crystal  space group  method  electron band mass [m0]
SnPt3S8  P-3m1, no. 164  r2SCAN+D3(BJ)  0.60